First-principles data

Cu substituting for Si at the Σ5 (210)[001] symmetric tilt grain boundary in fluorite NiSi2, substituting on the most compressed Si site, one solute atom per 1.30 nm²; DFT-r2SCAN (remark: not checked against measurements); segregation energy from a substitutional site in bulk NiSi2 (negative if bound) 0.62 eV